formula  symmetry  system  functional  remark  result
amorphous Al2O3 on amorphous InGaZnO4  -  Ga atom (bonded to 3 O at 1.77 to 1.86 Å and 1 N at 2.10 Å; bonded to the added N; 4.2 Å into the amorphous InGaZnO4 from the interface) at an O vacancy with added N (charge +5; 3.5 Å into the amorphous InGaZnO4 from the interface) in a stack  r2SCAN ΔSCF on HSE06 geometries  atoms' shifts narrowly missed their lab check; one small model of the interface; includes a wider rearrangement of the stack; an unsure alignment; atoms move off their sites; the defect has rebonded away from its first site; a final state kept from drawing electrons into an empty level  core-level Ga 2p binding-energy shift (relative to the mean line inside the amorphous InGaZnO4 without the defect) 1.20 eV
a-InGaZnO4 surface at a coverage of 6.9 OH/nm²  -  band of the skeletal bend at Si bonded to four O (mixed with the skeletal bend at O bonded to C and Si; the lower in wavenumber of 2 such; 5 modes per cell) at the reacting site after the step O-H* + Si(OEt)4 → O-Si(OEt)3* + EtOH, 1.2 nm² surface cell  r2SCAN+rVV10  such values missed their lab check in r2SCAN+rVV10; one small patch, and a learned potential made the glass; the product may have lower forms; less sure, as it couples to atoms that were held  harmonic wavenumber of the band's lowest mode 364 cm-1; harmonic wavenumber of the band's highest mode 440 cm-1; harmonic wavenumber (as seen by a field normal to the surface) 401 cm-1; harmonic wavenumber (as seen by a field parallel to the surface) 391 cm-1
nitrogen substituting for oxygen together with added hydrogen near the amorphous SiO2/amorphous InGaZnO4 interface  -  distance from interface 2 into the amorphous InGaZnO4: 6.3 Å  r2SCAN  one site in one model; includes a wider rearrangement of the stack; an unsure charge correction; its depth differs with its charge; the passivant doesn't stay bonded at the defect; not checked against measurements  binding energy (positive if bound) relative to interstitial H 6.0 Å into the amorphous InGaZnO4 (Fermi level at the VBM of amorphous InGaZnO4) 0.20 eV; binding energy (positive if bound) relative to interstitial H 6.0 Å into the amorphous InGaZnO4 (Fermi level at mid-gap of amorphous InGaZnO4) 0.20 eV
bare WC(0001), ending in W  -  ordered monolayer of the thiol C12H26S (R-SH → RS* + ½ H2, R = dodecyl), 4.55 molecules/nm², 1 per cell  rev-vdW-DF2  this kind of calculation missed its lab check  monolayer thickness (from the uncoated surface's top atom to the molecules', not counting H) 13.7 Å
ordered Ga0.75Al0.25P  P-43m, no. 215  Fe dopant on an Al site, ordered alloy  HSE06  this method missed its lab check on levels  zero phonon line (electron capture at charge 0) 1.50 eV; relaxation energy (electron capture at charge 0) 0.11 eV; emission peak if radiative (electron capture at charge 0) 1.38 eV; emission width at 300 K (electron capture at charge 0) 0.18 eV
O vacancy near the interface of HfO2/SiO2 on Si(001) (model 2)  -  1.0 Å inside the amorphous SiO2 layer from interface 1, the top (001) Si face  r2SCAN  one site in one model; shallow levels aren't counted  stable charge across the gap of Si 0.00 e
CHCC adsorbed on Al/Ru-terminated RuAl(110)  -  -  optB88-vdW//rev-vdW-DF2  the same calculation in rev-vdW-DF2 missed its lab check  formation energy (against CH4(g) and H2(g)) 4.03 eV
the second transition state in the aqueous cleavage of the Si-O bond of SiF3-OSi(OH)3 (a cluster model of SiO2) by water  -  1 further explicit water, in pure water, associative path; at this point: H transfer  ωB97M-V/SMD//B3LYP-D4  -  Si-O Wiberg bond order (bond to the leaving group) 0.68; intrinsic atomic orbital charge on the central Si 2.05 e; intrinsic atomic orbital charge on the leaving O -1.03 e
ZnTe (F-43m) with Cu on 3.12% of the Zn sites (5.6×10²⁰ cm⁻³)  -  periodic array of neutral dopants, at the undoped r2SCAN+rVV10 lattice  r2SCAN  not checked against measurements  mean linear lattice strain if the cell were freed -0.165 %; linear lattice strain per dopant density -2.97 Å³; theoretical change in the band gap from the dopants' lattice strain alone 0.025 eV
fluorinated MgO(111) (13.1 nm⁻² bridging F) after adsorption of 8.7 nm⁻² HF  -  removal of one surface atom as H2O(g), 0.92 nm² supercell  HSE06//r2SCAN+rVV10  not checked against measurements; a rebuilt layer, which a real surface needn't reach; an upper bound  removal energy (at the easiest site found, with any ligands taken from the surface) 0.94 eV
m-zirconium oxide  -  defect pair of a Ti dopant on a Zr site and a Hf dopant on a Zr site, charge -2, spin 1, about C1 symmetry, nucleus: Ti with 7 O at 2.15 to 2.34 Å, part of the defect and with the most spin  r2SCAN on HSE06 geometries  transition-metal guests' couplings missed their lab check; the orbital term is left out, and may be large; in a test radical the isotropic part was over 25% off the all-electron value  axial ⁴⁷Ti hyperfine coupling b (A∥ = a + 2b) -2.65 MHz
bare rutile SnO2(110)  -  ordered monolayer of the thiol C12H23F3S (R-SH → RS* + H*, R = 12,12,12-trifluorododecyl, H* on a surface anion)  optB88-vdW on rev-vdW-DF2 geometries  not checked against measurements; sensitive to the slab's thickness; a small difference, which magnifies errors  reaction energy per added molecule (on going from 2.33 to 3.11 per nm², negative if favourable) -2.8 eV; reaction energy per added molecule (on going from 3.11 to 4.66 per nm², negative if favourable) -1.2 eV